Computed values

GW (G0W0@PBE) gives HfSSe [R3m] a theoretical Eg (direct) of 1.727 eV.